Calculated properties

| compound | symmetry | case | functional | remark | result | experiment |
|---|---|---|---|---|---|---|
| Bi2Se3 | Pnma | - | PBE+D3(BJ) | doubtful | hole mass (harmonic mean over directions) 0.325 m_e | Bi2Se3 (R-3m): hole mass = 0.25 m_e (cyclotron mass, B perpendicular to c) |
| hexagonal Mn1 Se1 | P6$_{3}$/mmc, no. 194 | uniaxial [0001] strain of -0.5% | PBEsol | - | magnetic moment 0.00 μB/atom | - |
| hexagonal Cr1 Mo3 N4 | P$\bar{6}$m2, no. 187 | (0001)-plane biaxial strain: +1.6% | PBEsol | - | density of states within about 0.2 eV of the Fermi level 0.535 states/eV per atom; energy relative to the unstrained cell 10.77 meV/atom; mean in-plane stress, positive in tension 10.92 GPa | - |
| trigonal Mo1 S1 Se1 Te2 W1 | P3m1, no. 156 | - | rev-vdW-DF2 | - | lattice constant a 3.383 Å; lattice constant c 13.32 Å; density 8.129 g/cm³; mean distance to the nearest neighbour 2.573 Å; shortest distance from Mo to its first shell of neighbours 2.442 Å; longest distance from Mo to its first shell of neighbours 2.727 Å | - |